DFT results

kotulskite (palladium monotelluride) in P6₃/mmc, #194 / r2SCAN (remark: without LO-TO splitting) / maximum zone-center phonon frequency (no LO-TO splitting): 167 1/cm
Sc₂GeSe in R3̄m, #166 / r²SCAN+D3(BJ)+SOC / density of states N(E) averaged over approximately EF ± 0.2 eV: 0.165 states/eV per atom / mean Fermi velocity ⟨vF⟩: 5.664 10⁵ m/s